Calculated properties

According to DFT-r2SCAN, Mg$_{2}$WO$_{5}$ (space group Cmcm) has a net magnetization of 0.0 μB per atom.

At the DFT-r2SCAN level, Hf$_{4}$SiC$_{2}$ (space group Cmcm) shows a net magnetization of 0.0 μB per atom.

According to r²SCAN+D4, As$_{2}$TeSe$_{5}$ (space group Cmcm) has a net magnetization of 0.0 μB per atom.

At the r²SCAN+rVV10 level, ScIn$_{3}$S$_{6}$ (space group I4$_{1}$/amd) shows a net magnetization of 0.0 μB per atom.

According to DFT-r2SCAN, AcPt$_{3}$ (space group P6$_{3}$/mmc) has a net magnetization of 0.0 μB per atom.

According to DFT-r2SCAN, CaPr$_{2}$ (space group I4/mmm) (remark: 4f moments left out; the magnetic order is undecided) has a net magnetization of 0.0 μB per atom.

At the DFT-r2SCAN level, Zr$_{3}$Ni$_{4}$Si$_{4}$ (space group Immm) shows a net magnetization of 0.0 μB per atom.

At the DFT-r2SCAN level, MgZrNb$_{2}$O$_{8}$ (space group P2) shows a net magnetization of 0.0 μB per atom.

According to DFT-r2SCAN, ZrNb$_{5}$C$_{6}$ (space group C2/m) has a net magnetization of 0.0 μB per atom.

According to DFT-r2SCAN, Ta3Te2 (space group I4/mmm) has a net magnetization of 0.0 μB per atom.

According to HSE06+D3, AuSCl (space group P-1) has a net magnetization of 0.0 μB per atom.

At the DFT-r2SCAN level, Ta$_{3}$SiC$_{2}$ (space group P6$_{3}$/mmc) shows a net magnetization of 0.0 μB per atom.